First-principles data

r²SCAN+rVV10 predicts that the band of the O-H stretch of OH bonded to Si (one mode per cell) at the reacting site before the step O-SiMe3* + SiH(NMe2)3 → O-SiH(NMe2)2* + SiMe3(NMe2) (earlier: SiMe3(NMe2) binds at O-H and loses NMe2 as HNMe2) on SiO2(101) (α-cristobalite, 4.9 single silanols/nm²) (cell area 1.6 nm²) (remark: such values missed their lab check in r2SCAN+rVV10) has a harmonic vibrational wavenumber ν̃ of 3783 cm⁻¹, an anharmonic wavenumber estimated from a Morse potential of 3595 cm⁻¹ and a vibrational wavenumber in the harmonic approximation with hydrogen exchanged for deuterium of 2755 cm⁻¹.